r2SCAN predicts that an O vacancy with added H near the interface of monoclinic HfO2(001) on amorphous SiO2 (1.5 Å into the monoclinic HfO2 from interface 1) (remark: one site in one model; the defect moves or rebonds away from this site; includes a wider rearrangement of the stack; not checked against measurements) has an energy released on binding a free H atom, with the defect in charge state -1 both before and after of 3.21 eV.
LDA predicts that antipolar o-Hf0.5Zr0.5O2 (Pbca) with 6.25% of cation sites occupied by Ga and 6.25% by P (fully relaxed, single Hf14Zr14Ga2P2O64 SQS) (remark: not checked against measurements) has a shortest lattice parameter of the pseudocubic cell of 4.977 Å, a second-longest pseudocubic lattice parameter of 5.031 Å and a largest pseudocubic lattice parameter of 5.132 Å.
r2SCAN predicts that a substitutional magnesium impurity at the indium site adjacent to a substitutional nitrogen impurity at the oxygen site in bixbyite indium sesquioxide (space group Ia-3) (charge +2, C1 symmetry, local vibrational mode: the 2nd highest of 2, in a phonon gap) (remark: its lab check passed, but had no case like this; may lie within the host's longitudinal optical band) has a harm. freq. of 267 cm-1 and a harmonic mode frequency ω (defect Mg as ²⁶Mg instead of ²⁴Mg) of 267 cm-1.
ωB97X-D3(BJ) predicts that gaseous SeH(NiPr2)⁺ (doublet, cation of: (diisopropylamido)hydridoselenium) (remark: the ion is at best metastable) has a central atom–ligand distance d(Se–H) of 1.468 Å, a distance between Se and N of 1.780 Å and a H–Se–N angle of 95 deg.
HSE06 on r2SCAN geometries gives an In atom (bonded to 6 O; 3.49 Å from the defect) at an O vacancy holding two H (charge +2; as one H on metal and a hydroxyl; the missing O was bonded to 2 In and 1 Ga; nearest metals Ga at 1.8 Å, In at 2.0 Å, In at 2.3 Å, In at 3.2 Å and In at 3.5 Å) in non-crystalline In–Ga–Zn oxide with [In]:[Ga]:[Zn] = 10:1:1 (remark: such values missed their lab check, which had only other elements; a learned potential made the glass; the sign means little, as η is near 1) a ¹¹⁵In NMR quadrupolar coupling parameter C_Q of -204 MHz.
HSE06 gives a substitutional gallium impurity at the aluminum site adjacent to an aluminum monovacancy in theta-aluminium oxide (charge -2, spin 1/2, on the Al site with 4 O at a mean 1.77 Å and the Al site with 4 O at a mean 1.77 Å, about C1 symmetry, nucleus: Al with 6 O at 1.84 to 2.05 Å, 1.89 Å from the atom with the most spin) (remark: the isotropic part lacks core polarization) an a_iso(²⁷Al) of -24.8 MHz and an axial part b of the aluminum-27 hyperfine interaction (A∥ = A_iso + 2b) of 1.20 MHz.
r2SCAN+rVV10//rev-vdW-DF2 predicts that the reaction Zr(CH3CH(CH2)CH3)Cp2Cl* + H* → ZrCp2Cl* + CH3CH(CH3)CH3* on Al-terminated D023-ZrAl3(110) (remark: the same calculation in rev-vdW-DF2 missed its lab check; the saddle is only one stage's, and another may be higher; DFT didn't follow the whole path) has an activation energy relative to the separately adsorbed reactants of 1.39 eV.
r2SCAN predicts that interstitial H near the HfSiO4/Si(001) interface (0.1 Å into the Si from interface 1, the upper (001) face of Si against HfSiO4, bonded to 1 O at charge +1, bonded to 1 Si at charge -1) (remark: one site in one model; includes a wider rearrangement of the stack; not converged with the cell's size; its depth differs with its charge; the same calculation in HSE06 missed its lab check) has an ε(+1/-1) − E_VBM, Si of 0.75 eV.
B3LYP-D4/C-PCM gives the aqueous Ge(OH)F2-SiH3 + OH⁻ reaction (Ge–Si cleavage, SiGe cluster model) (extra explicit waters: 3, etchant: 1 M, mechanism: associative) (remark: this method missed its lab check; ωB97M-V's barriers for Ge and SiGe are far above those from measured etch rates) a Gibbs free energy increase at 25 °C between the two points that define the ωB97M-V barrier of 168.6 kJ mol⁻¹.
RPBE ΔSCF on r2SCAN+rVV10 geometries predicts that a Ti atom (in Cl3Ti; bonded to 3 Cl, and to N and Ti of the surface) of the adsorbed product of the step TiCl4 → TiCl3* + Cl* on clean TiN(100) surface (surface coverage 0.86 nm⁻²) (remark: its lab check passed, but had no case like this; not fully relaxed in its magnetic state; its calibration, in a metal, may not carry over; the product may have lower forms; less sure for a transition metal in a compound) has a Ti 2p3/2 core-level binding energy relative to EF (calibrated against one experimental peak) of 454.14 eV.
TASK on r2SCAN geometries gives Fd-3m Si with [Se_Si] = 1.5×10²¹ cm⁻³ (3.12% of lattice sites) (periodic dopants in the neutral charge state, lattice vectors of the r2SCAN-relaxed undoped host, spin-orbit effects omitted) (remark: not checked against measurements) a calculated band gap Eg of the undoped host of 1.024 eV.
HSE06 gives a substitutional titanium impurity at the hafnium site adjacent to a substitutional zirconium impurity at the hafnium site in ferroelectric orthorhombic hafnium dioxide (charge -2, spin 1, about C1 symmetry, nucleus: O with 1 Zr at 2.03 Å, 1 Hf at 2.04 Å and 1 Ti at 2.15 Å, 2.15 Å from the atom with the most spin) (remark: the electron may be partly the host's own; the sign means little, as η is near 1) a ¹⁷O quadrupole coupling constant of 1.11 MHz and a nuclear quadrupole coupling asymmetry η of 0.90.
LDA on r2SCAN+rVV10 geometries gives a short-circuited W(110)/Hf0.5Zr0.5O2(001)/W(110) capacitor with a polar Pca2_1 film (8 cation planes thick, ordered alloy, bcc W strained to fit the film, abrupt single-domain model, polarization counted from cubic fluorite, with La in place of all the outermost cations and 1/2 O removed for each outermost cation at its top interface, at the bottom electrode) (remark: the same calculation in r2SCAN+rVV10 missed its lab check; includes any change in the interface's bonding) an electron barrier with polarization pointing away from the electrode minus that with it pointing toward the electrode of -0.44 eV.
G0W0@ωB97X-D3(BJ)//ωB97X-D3(BJ) predicts that gaseous CoHCl2 (name: dichlorohydridocobalt) (remark: not checked against measurements) has a binding energy of occupied level 13, counted from the highest, with levels of like energy grouped of 14.5 eV, a binding energy of occupied level 14, counted from the highest, with levels of like energy grouped of 14.8 eV, a binding energy of occupied level 15, counted from the highest, with levels of like energy grouped of 14.8 eV, a binding energy of occupied level 16, counted from the highest, with levels of like energy grouped of 14.8 eV, a binding energy of occupied level 17, counted from the highest, with levels of like energy grouped of 15.2 eV and a binding energy of occupied level 18, counted from the highest, with levels of like energy grouped of 24.8 eV.
r2SCAN predicts that the recoil ejection of F from the surface of Si(110):H (1 H per top Si) + 1.6 HF/nm² (outermost F atom with 1 F-Si bond to the surface, recoil along the outward surface normal, 1.25 nm² cell, 0 K) has a pre-kick F-Si surface-attachment bond length of 1.60 Å and a QTAIM charge of the kicked F atom prior to the kick of -0.84 e.
ωB97M-V/SMD//B3LYP-D4 gives acidic Si–O hydrolysis (cluster: SiH2(GeH3)-OH, model for: SiGe, etchant: aq. H3O⁺) (extra explicit waters: 3, etchant: 1 M, mechanism: associative) (remark: this method missed its lab check; the change with temperature is unreliable; probably too high, as the hydronium must stay beside the bond) a free energy of activation ΔG_act (80 °C, max. rise from reactants or any prior minimum) of 57.3 kJ mol⁻¹, a log10(k_Eyring/s⁻¹) per bond at 80 °C with 1 mol/L etchant of 4.4, a free energy of activation ΔG_act (160 °C, max. rise from reactants or any prior minimum) of 70.5 kJ mol⁻¹ and a log10(k_Eyring/s⁻¹) per bond at 160 °C with 1 mol/L etchant of 4.5.